crystal & symmetry & method & formation energy from the elements [eV/atom] \\
\hline
Ba$_{2}$OI$_{2}$ & Ibam & DFT-r2SCAN & -2.5 \\
SrCrF$_{4}$ & I4/mcm & r²SCAN+U & -3.5 \\